First-principles data

r²SCAN run on interstitial Cu at the Σ7 (321)[-111] symmetric tilt grain boundary in diamond-cubic Si, most stable site, charge +1, one solute atom per 1.66 nm² (remark: no finite-size charge correction) finished: minimum Cu-Si distance from the solute = 2.37 Å, net Bader charge of the Cu solute = 0.05 e, site volume of the Cu solute from Voronoi tessellation = 20.3 Å^3
r²SCAN run on MoSi2 (C11b), (112)[1-10] symmetric tilt GB, Cu on Si site, site of lowest segregation energy, one solute atom per 0.82 nm² finished: minimum Cu-Si distance from the solute = 2.17 Å, minimum Cu-Mo distance from the solute = 2.54 Å, net Bader charge of the Cu solute = -0.42 e, site volume of the Cu solute from Voronoi tessellation = 13.4 Å^3